First-principles data

We ran r2SCAN meta-GGA on Fe in Fm-3m (remark: doubtful: it includes the strain energy of another functional's geometry) and found that its total energy with respect to the body-centered cubic phase is 976.3 meV/atom. We ran EAM (force field) on hcp Ni and found that its total energy with respect to the body-centered cubic phase is -91.56 meV/atom. When hcp In is calculated with SevenNet-l3i5 (machine-learned potential) (remark: doubtful: it relaxed to a cell whose proportions differ from the given one's by over 8%), the total energy with respect to the body-centered cubic phase is -7.75 meV/atom. When hcp Mo is calculated with DFT (PBE) (remark: doubtful: it includes the strain energy of another functional's geometry), the total energy with respect to the body-centered cubic phase is 444.5 meV/atom.